Simulation summary

1. Ir(111) slab with a p(2×2) array of O adatoms in threefold fcc positions (¼ monolayer), surface Ir atom (bonded to 9 Ir, and to N of the adsorbate; 1.1 Å below the adsorbate-free surface's top heavy atom) beside reacted SiH3(NEt2) (split into C4H11NSi (on Ir and O), OH (with O from the slab, with no bond to the surface) and H (on Ir)), coverage 0.98 per nm²: RPBE ΔSCF on r²SCAN+rVV10 geometries (remark: its lab check passed, but had no case like this; other products may be lower) Ir 4f7/2 core-level binding energy relative to EF (calibrated against one experimental peak) 60.69 eV, EB(Ir 4f7/2) − EB(substrate Ir 4f7/2) -0.11 eV